Simulation summary

Formula  Symmetry  Case  Functional  Remark  Result
Bi8Ni8O23  Pmn21  temperature: 300  Boltzmann equation in PET-OMat, on a structure that the potential relaxed and DFT didn't  -  fractional contribution of the wave-like channel to κ_ph at T = 300 K from the BTE using a machine-learning potential (MLP) 15.31 %; four-phonon scattering fraction for heat-carrying phonons at 300 K (BTE, MLIP) 3.4 %; Λ at κ_cum/κ_L = 0.5 (MLP-based phonon BTE, 300 K) 53.6 nm; lattice thermal conductivity along the a axis at 300 K from the Boltzmann transport equation with a machine learning interatomic potential 2.83 W m-1 K-1; κ_L along b at 300 K (BTE, MLIP) 2.43 W m-1 K-1; κ_ph ∥ c (300 K, BTE, ML potential) 2.13 W m-1 K-1
K3BaHf2W2O12  P-4m2, #115  -  G0W0@r2SCAN  -  G0W0 band narrowing at the Fermi level (r2SCAN starting point) 6 %; width of the occupied bands in r²SCAN-based single-shot GW 0.30 eV; Fermi-level renormalisation factor Z from single-shot GW on r²SCAN 0.58
NaSrTaWO6  P4mm, #99  -  DFT (r2SCAN)  -  K_0 212 GPa
MgGaAlO4  P4122, #91  temperature: 300  DFT (r2SCAN)  -  lattice thermal conductivity along the most conductive direction at 300 K (BTE, r2SCAN) 41.08 W m-1 K-1; direction-averaged phonon thermal conductivity of the isotopically pure crystal at 300 K from the Boltzmann transport equation with r2SCAN 40.76 W m-1 K-1; four-phonon contribution to the total scattering rate of heat-carrying phonons at 300 K (BTE, r2SCAN) 1.8 %; r2SCAN BTE mean free path Λ_50 at 50% thermal conductivity accumulation at 300 K 167.3 nm; aa component of the lattice thermal conductivity tensor at 300 K (BTE with r2SCAN force constants) 39.32 W m-1 K-1; κ_ph(300 K) parallel to b from the Peierls–Boltzmann equation at the r²SCAN level 39.32 W m-1 K-1
NaTiO2  Fd-3m, #227  -  DFT (r2SCAN)  the magnetic order is undecided  magnetic moment 0.00 Bohr magnetons per atom
LaMg3Sb3  P63/mmc, #194  -  HSEsol  -  calculated E_g 0.81 eV
Pd5BH4  C2/m, #12  -  anisotropic Eliashberg theory in r2SCAN  -  r2SCAN superconducting critical temperature from the anisotropic Eliashberg equations 1.1 K
Cs2Hg2ZnSnSb4  P42/mcm, #132  -  hybrid DFT (HSE06)  -  volume per atom 35.1 Å3/atom